Simulation summary

When the gas-phase reaction SiCpF3 → SiF3 + Cp is calculated with a collision-limit estimate on r2SCAN-D4//PBE0-D3(BJ) (remark: not checked against measurements), the log10(k∞,max/s⁻¹) at 200 °C is -15.3, the log10(k∞,max/s⁻¹) at 300 °C is -9.2 and the log10(k∞,max/s⁻¹) at 400 °C is -4.9.
When the gas-phase reaction Ti(SiCl3)Cl3 → TiCl3 + SiCl3 is calculated with a collision-limit estimate on CCSD(T)//PBE0-D3(BJ) (remark: not checked against measurements), the log10(k∞,max/s⁻¹) at 200 °C is -0.4, the log10(k∞,max/s⁻¹) at 300 °C is 3.1 and the log10(k∞,max/s⁻¹) at 400 °C is 5.6.
We ran a collision-limit estimate on PBE0-D3(BJ) on the gas-phase reaction GaHCl2 → GaHCl + Cl (remark: not checked against measurements) and found that its log10(k∞,max/s⁻¹) at 200 °C is -29.0, its log10(k∞,max/s⁻¹) at 300 °C is -21.0 and its log10(k∞,max/s⁻¹) at 400 °C is -15.4.
When the gas-phase reaction Zr(NH2)4 → Zr(NH2)3 + NH2 is calculated with a collision-limit estimate on ωB97M(2)//PBE0-D3(BJ) (remark: not checked against measurements), the log10(k∞,max/s⁻¹) at 200 °C is -28.1, the log10(k∞,max/s⁻¹) at 300 °C is -20.1 and the log10(k∞,max/s⁻¹) at 400 °C is -14.5.
When the gas-phase reaction Rh(iPr-amd)(cod) → Rh(cod) + iPr-amd (cod: 1,5-cyclooctadiene, iPr-amd: N,N'-diisopropylacetamidinato) is calculated with a collision-limit estimate on ωB97M-V//PBE0-D3(BJ) (remark: not checked against measurements), the log10(k∞,max/s⁻¹) at 200 °C is -20.1, the log10(k∞,max/s⁻¹) at 300 °C is -12.8 and the log10(k∞,max/s⁻¹) at 400 °C is -7.6.
We ran a collision-limit estimate on ωB97M(2)//PBE0-D3(BJ) on the gas-phase reaction SiHBr3 → SiHBr2 + Br (remark: not checked against measurements) and found that its log10(k∞,max/s⁻¹) at 200 °C is -24.7, its log10(k∞,max/s⁻¹) at 300 °C is -17.3 and its log10(k∞,max/s⁻¹) at 400 °C is -12.2.
We ran a collision-limit estimate on r2SCAN-D4//PBE0-D3(BJ) on the gas-phase reaction SbCl2Br → SbCl2 + Br (remark: not checked against measurements) and found that its log10(k∞,max/s⁻¹) at 200 °C is -14.2, its log10(k∞,max/s⁻¹) at 300 °C is -8.8 and its log10(k∞,max/s⁻¹) at 400 °C is -5.1.
We ran a collision-limit estimate on ωB97M-V//PBE0-D3(BJ) on the gas-phase reaction SnH3(CF3) → SnH2(CF3) + H (remark: not checked against measurements) and found that its log10(k∞,max/s⁻¹) at 200 °C is -17.9, its log10(k∞,max/s⁻¹) at 300 °C is -11.7 and its log10(k∞,max/s⁻¹) at 400 °C is -7.4.
We ran a collision-limit estimate on ωB97M(2)//PBE0-D3(BJ) on the gas-phase reaction Sc(hmds)3 → Sc(hmds)2 + hmds (hmds: bis(trimethylsilyl)amido) (remark: not checked against measurements) and found that its log10(k∞,max/s⁻¹) at 200 °C is -30.6, its log10(k∞,max/s⁻¹) at 300 °C is -21.3 and its log10(k∞,max/s⁻¹) at 400 °C is -14.8.
When the gas-phase reaction NbF4(NMe2) → NbF4 + NMe2 is calculated with a collision-limit estimate on ωB97M(2)//PBE0-D3(BJ) (remark: not checked against measurements), the log10(k∞,max/s⁻¹) at 200 °C is -14.5, the log10(k∞,max/s⁻¹) at 300 °C is -8.6 and the log10(k∞,max/s⁻¹) at 400 °C is -4.5.
When the gas-phase reaction Zr(NHtBu)(NMe2)3 → Zr(NMe2)3 + NHtBu is calculated with a collision-limit estimate on PBE0-D3(BJ) (remark: not checked against measurements), the log10(k∞,max/s⁻¹) at 200 °C is -22.5, the log10(k∞,max/s⁻¹) at 300 °C is -15.0 and the log10(k∞,max/s⁻¹) at 400 °C is -9.8.
We ran a collision-limit estimate on r2SCAN-D4//PBE0-D3(BJ) on the gas-phase reaction MoCp(CO)2(NO) → Mo(CO)2(NO) + Cp (remark: not checked against measurements) and found that its log10(k∞,max/s⁻¹) at 200 °C is -31.0, its log10(k∞,max/s⁻¹) at 300 °C is -21.9 and its log10(k∞,max/s⁻¹) at 400 °C is -15.5.
When the gas-phase reaction [AlMe2Br]2 → 2 AlMe2Br is calculated with a collision-limit estimate on ωB97M-V//PBE0-D3(BJ) (remark: not checked against measurements), the log10(k∞,max/s⁻¹) at 200 °C is 5.8, the log10(k∞,max/s⁻¹) at 300 °C is 8.1 and the log10(k∞,max/s⁻¹) at 400 °C is 9.7.
When the gas-phase reaction SnH3(OtBu) → SnH3 + OtBu is calculated with a collision-limit estimate on PBE0-D3(BJ) (remark: not checked against measurements), the log10(k∞,max/s⁻¹) at 200 °C is -15.7, the log10(k∞,max/s⁻¹) at 300 °C is -9.8 and the log10(k∞,max/s⁻¹) at 400 °C is -5.6.
When the gas-phase reaction SnH3Br → SnH2Br + H is calculated with a collision-limit estimate on PBE0-D3(BJ) (remark: not checked against measurements), the log10(k∞,max/s⁻¹) at 200 °C is -15.5, the log10(k∞,max/s⁻¹) at 300 °C is -9.8 and the log10(k∞,max/s⁻¹) at 400 °C is -5.8.
When the gas-phase reaction [In(OiPr)3]2 → 2 In(OiPr)3 is calculated with a collision-limit estimate on PBE0-D3(BJ) (remark: not checked against measurements), the log10(k∞,max/s⁻¹) at 200 °C is -4.7, the log10(k∞,max/s⁻¹) at 300 °C is -0.5 and the log10(k∞,max/s⁻¹) at 400 °C is 2.4.
When the gas-phase reaction Y(SH)3 → Y(SH)2 + SH is calculated with a collision-limit estimate on CCSD(T)//PBE0-D3(BJ) (remark: not checked against measurements), the log10(k∞,max/s⁻¹) at 200 °C is -25.8, the log10(k∞,max/s⁻¹) at 300 °C is -18.2 and the log10(k∞,max/s⁻¹) at 400 °C is -12.9.
When the gas-phase reaction Rh(tfac)3 → Rh(tfac)2 + tfac (tfac: trifluoroacetylacetonato) is calculated with a collision-limit estimate on r2SCAN-D4//PBE0-D3(BJ) (remark: not checked against measurements), the log10(k∞,max/s⁻¹) at 200 °C is -13.3, the log10(k∞,max/s⁻¹) at 300 °C is -7.1 and the log10(k∞,max/s⁻¹) at 400 °C is -2.7.
We ran a collision-limit estimate on r2SCAN-D4//PBE0-D3(BJ) on the gas-phase reaction TiCl3(OEt) → TiCl3 + OEt (remark: not checked against measurements) and found that its log10(k∞,max/s⁻¹) at 200 °C is -25.3, its log10(k∞,max/s⁻¹) at 300 °C is -17.5 and its log10(k∞,max/s⁻¹) at 400 °C is -12.0.
We ran a collision-limit estimate on ωB97M(2)//PBE0-D3(BJ) on the gas-phase reaction Cu(thd)2 → Cu(thd) + thd (thd: 2,2,6,6-tetramethyl-3,5-heptanedionato) (remark: not checked against measurements) and found that its log10(k∞,max/s⁻¹) at 200 °C is -10.8, its log10(k∞,max/s⁻¹) at 300 °C is -5.1 and its log10(k∞,max/s⁻¹) at 400 °C is -1.1.
When the gas-phase reaction InCl2(OSiMe3) → InCl2 + OSiMe3 is calculated with a collision-limit estimate on ωB97M-V//PBE0-D3(BJ) (remark: not checked against measurements), the log10(k∞,max/s⁻¹) at 200 °C is -20.1, the log10(k∞,max/s⁻¹) at 300 °C is -13.2 and the log10(k∞,max/s⁻¹) at 400 °C is -8.2.
We ran a collision-limit estimate on CCSD(T)//PBE0-D3(BJ) on the gas-phase reaction InMe2F → InMe2 + F (remark: not checked against measurements) and found that its log10(k∞,max/s⁻¹) at 200 °C is -38.8, its log10(k∞,max/s⁻¹) at 300 °C is -29.1 and its log10(k∞,max/s⁻¹) at 400 °C is -22.2.
We ran a collision-limit estimate on ωB97M(2)//PBE0-D3(BJ) on the gas-phase reaction Al2Cl6 → 2 AlCl3 (remark: not checked against measurements) and found that its log10(k∞,max/s⁻¹) at 200 °C is 4.4, its log10(k∞,max/s⁻¹) at 300 °C is 6.8 and its log10(k∞,max/s⁻¹) at 400 °C is 8.6.
We ran a collision-limit estimate on ωB97M-V//PBE0-D3(BJ) on the gas-phase reaction Fe(PF3)4 → Fe(PF3)3 + PF3 (remark: not checked against measurements) and found that its log10(k∞,max/s⁻¹) at 200 °C is 4.6, its log10(k∞,max/s⁻¹) at 300 °C is 7.1 and its log10(k∞,max/s⁻¹) at 400 °C is 8.9.
When the gas-phase reaction Zr(OH)3 → Zr(OH)2 + OH is calculated with a collision-limit estimate on r2SCAN-D4//PBE0-D3(BJ) (remark: not checked against measurements; a ground state's spin is unsure), the log10(k∞,max/s⁻¹) at 200 °C is -44.0, the log10(k∞,max/s⁻¹) at 300 °C is -33.5 and the log10(k∞,max/s⁻¹) at 400 °C is -26.1.
We ran a collision-limit estimate on ωB97M-V//PBE0-D3(BJ) on the gas-phase reaction Cu(acac)(SMe2) → Cu(acac) + Me2S (acac: acetylacetonato) (remark: not checked against measurements) and found that its log10(k∞,max/s⁻¹) at 200 °C is 4.6, its log10(k∞,max/s⁻¹) at 300 °C is 6.9 and its log10(k∞,max/s⁻¹) at 400 °C is 8.5.
When the gas-phase reaction IrCp(CO)(PEt3) → IrCp(CO) + PEt3 is calculated with a collision-limit estimate on ωB97M-V//PBE0-D3(BJ) (remark: not checked against measurements; a ground state's spin is unsure), the log10(k∞,max/s⁻¹) at 200 °C is -13.5, the log10(k∞,max/s⁻¹) at 300 °C is -7.5 and the log10(k∞,max/s⁻¹) at 400 °C is -3.3.
We ran a collision-limit estimate on CCSD(T)//PBE0-D3(BJ) on the gas-phase reaction SiF3(SMe) → SiF3 + SMe (remark: not checked against measurements) and found that its log10(k∞,max/s⁻¹) at 200 °C is -24.3, its log10(k∞,max/s⁻¹) at 300 °C is -16.8 and its log10(k∞,max/s⁻¹) at 400 °C is -11.6.
When the gas-phase reaction ZnBr → Zn + Br is calculated with a collision-limit estimate on ωB97M-V//PBE0-D3(BJ) (remark: not checked against measurements), the log10(k∞,max/s⁻¹) at 200 °C is -2.8, the log10(k∞,max/s⁻¹) at 300 °C is 0.1 and the log10(k∞,max/s⁻¹) at 400 °C is 2.2.
We ran a collision-limit estimate on r2SCAN-D4//PBE0-D3(BJ) on the gas-phase reaction [Al(SH)3]2 → 2 Al(SH)3 (remark: not checked against measurements) and found that its log10(k∞,max/s⁻¹) at 200 °C is 3.5, its log10(k∞,max/s⁻¹) at 300 °C is 6.3 and its log10(k∞,max/s⁻¹) at 400 °C is 8.2.
We ran a collision-limit estimate on PBE0-D3(BJ) on the gas-phase reaction PMe2Ph → PMe2 + Ph (remark: not checked against measurements) and found that its log10(k∞,max/s⁻¹) at 200 °C is -18.3, its log10(k∞,max/s⁻¹) at 300 °C is -11.8 and its log10(k∞,max/s⁻¹) at 400 °C is -7.2.
When the gas-phase reaction SnF4(OMe2) → SnF4 + Me2O is calculated with a collision-limit estimate on ωB97M-V//PBE0-D3(BJ) (remark: not checked against measurements), the log10(k∞,max/s⁻¹) at 200 °C is 7.9, the log10(k∞,max/s⁻¹) at 300 °C is 9.6 and the log10(k∞,max/s⁻¹) at 400 °C is 10.8.